First-principles data

When a neutral Rh vacancy (next to 10 Mg) in Mg9LaRh3 in P-1 (26-atom cell, from the pure elements) is calculated with MS-B86bl (remark: doubtful: it includes the strain energy of another functional's geometry), the energy of formation is 2.0 eV.
When a neutral vacancy on the P sublattice (next to 6 Hf and 3 Rh) in HfRhP in P31m, No. 157 (27-site supercell, all Δμ = 0 relative to the elemental phases) is calculated with DFT (r2SCAN), the energy of formation is 4.2 eV.